Computed values

- Ba2N (R-3m), (11-20) surface, 5.9 Å film: DFT-PBEsol N(E) within ~0.2 eV of E_F 0.624 states/eV per atom
- NbN, (11-20) film, about 7 Å thick, with V for the outermost Nb: optB86b-vdW N(E) within ~0.2 eV of E_F 0.469 states/eV per atom, near-E_F spin polarization 9.74 %, maximum site-projected spin moment 1.133 Bohr magnetons
- ScAg₂Al(110) surface (No. 225), film 6.9 angstroms in thickness: DFT-PBEsol N(E) within ~0.2 eV of E_F 0.528 states/eV per atom
- TiTaNbC3 (Imm2), (010) surface, 4.4 Å film: DFT-PBE N(E) within ~0.2 eV of E_F 0.437 states/eV per atom